Simulation summary

At the RPBE//rev-vdW-DF2 level, CH2C(O)CHCHCHCH* → CH2C(O)CHCHCHC* + H* on Pt(111) (remark: not checked against measurements) shows a ΔE_rxn (species adsorbed separately) of 0.42 eV.
According to rev-vdW-DF2, scission of surface-bound CH3OH into surface-bound CH3 and OH on the Al/Ru termination of RuAl(110) (remark: not checked against measurements) has a ΔE_rxn (species adsorbed separately) of -1.02 eV.